Zr3N2 (Immm), nonmagnetic calculation by DFT (r2SCAN) -> density 6.84 g/cm³, cohesive energy 6.93 eV/atom, density of states at the Fermi energy 0.389 per eV per atom
K2AsP2 (Fmmm), (111) facet by band alignment in G0W0 (on r²SCAN's bands) -> G0W0 ionization potential 3.51 eV, G0W0 electron affinity 1.82 eV, VBO for holes coming from InP (G₀W₀, most stable face) -2.47 eV, G0W0 barrier min(Φ_e, Φ_h) for injection from InP -2.47 eV, ΔE_c relative to InP (G0W0, most stable surface) 2.72 eV
Cu2HgIn2S5 (C2221), elements: metals by DFT (r2SCAN) -> formation energy of the most stable exchange antisite pair 0.21 eV
FeCo4Ga (P3m1), elements: metals by DFT (r2SCAN) -> formation energy of the most stable exchange antisite pair -0.14 eV
InSe (P-3m1), V_Se^0 defect by r²SCAN+rVV10 -> net magnetic moment of the vacancy supercell relative to the pristine supercell 0.00 Bohr magnetons
Ag2ZnSiO4 (Pc) by HISS -> theoretical bandgap energy E_g from HISS 3.11 eV, theoretical E_g^dir − E_g (HISS) 0.09 eV
Cd2Zn2TeSe3 (C2), Cu_Cd defect by the study of a defect (r²SCAN+rVV10, against HSE06's band edges, with one trapped carrier's self-interaction removed) -> E_f(defect) at E_F = (E_V + E_C)/2 for the most favorable chemical potentials 0.48 eV, defect formation energy E_f (most stable site, E_F at mid-gap, growth conditions favoring the defect) 0.48 eV
ilmenite NaSbO3 by hybrid DFT (HSE06) -> total magnetic moment per atom 0.00 μB/atom